Computed values

Formula  System  Method  Remark  Result
native-oxide model for ruthenium consisting of a disordered RuO2 layer on Ru(0001) with 3.8 OH per square nanometre  reaction AlMe3 → AlMe2* + Me* (AlMe3 = trimethylaluminium), supercell area 1.57 nm², p_gas = 10 Pa  transition-state theory on rev-vdW-DF2//r2SCAN+rVV10  this method missed its lab check on sticking probabilities; a lower, reacted state exists; includes a change of the surface's moments; includes a rearrangement of the surface; its electronic state is in doubt; no saddle was found; one patch of a glass that a learned potential made; the product can fall back, so it assumes a further step that takes 1 s  common logarithm of the net per-site reaction rate in s⁻¹ at 150 °C, competition from other reactions ignored 4.5; common logarithm of the net per-site reaction rate in s⁻¹ at 250 °C, competition from other reactions ignored 3.7; common logarithm of the net per-site reaction rate in s⁻¹ at 350 °C, competition from other reactions ignored 0.7; common logarithm of the net per-site reaction rate in s⁻¹ at 450 °C, competition from other reactions ignored -1.5
amorphous HfO2 with 6.7 OH per nm²  reaction O-H* + Hf(NO3)4 → O-Hf(NO3)3* + HNO3 at a full inhibitor layer of (dimethylamino)trimethylsilane (bound by SiMe3(NMe2) + H* → SiC3H9* + C2H7N; 2.5 per nm²), less one molecule per cell,, 1.19 nm² cell, gas at 10 Pa  transition-state theory on rev-vdW-DF2//r2SCAN+rVV10  not checked against measurements; from a constrained structure, not a true saddle; one patch of a glass that a learned potential made; the true top may be higher; with estimated vibrations  common logarithm of the net per-site reaction rate in s⁻¹ at 150 °C, competition from other reactions ignored -1.8; common logarithm of the net per-site reaction rate in s⁻¹ at 250 °C, competition from other reactions ignored -1.0; common logarithm of the net per-site reaction rate in s⁻¹ at 350 °C, competition from other reactions ignored -1.4
bare Co(0001) surface  reaction Ru(EtCp)2 → Ru(EtCp)* + EtCp* (Ru(EtCp)2 = bis(ethylcyclopentadienyl)ruthenium) at a full inhibitor layer of butylphosphonic acid (bound by BuPO3H2 → PC4H10O3* + ½ H2; 5.4 per nm²), less one molecule per cell,, supercell area 1.47 nm², p_gas = 10 Pa  transition-state theory on rev-vdW-DF2//r2SCAN+rVV10  not checked against measurements; a surface atom is drawn up, over an unknown barrier; from a constrained structure, not a true saddle; the final products' energy is unknown; with estimated vibrations  common logarithm of the net per-site reaction rate in s⁻¹ at 150 °C, competition from other reactions ignored -59.5; common logarithm of the net per-site reaction rate in s⁻¹ at 250 °C, competition from other reactions ignored -48.4; common logarithm of the net per-site reaction rate in s⁻¹ at 350 °C, competition from other reactions ignored -40.8
bare Rh(111) surface  reaction Ru(tmm)(CO)3 → C7H5O3Ru* + H* (by C-H scission; Ru(tmm)(CO)3 = tricarbonyl(trimethylenemethane)ruthenium) at a full inhibitor layer of (dimethylamino)trimethylsilane (bound by SiMe3(NMe2) → SiC5H14N* + ½ H2; 2.0 per nm²), supercell area 0.99 nm², p_gas = 10 Pa  transition-state theory on rev-vdW-DF2//r2SCAN+rVV10  not checked against measurements; assumes that the H is carried off; its electronic state is in doubt; r2SCAN+rVV10's magnetism here may be an artefact; with estimated vibrations  common logarithm of the net per-site reaction rate in s⁻¹ at 150 °C, competition from other reactions ignored -7.3; common logarithm of the net per-site reaction rate in s⁻¹ at 250 °C, competition from other reactions ignored -6.4; common logarithm of the net per-site reaction rate in s⁻¹ at 350 °C, competition from other reactions ignored -5.7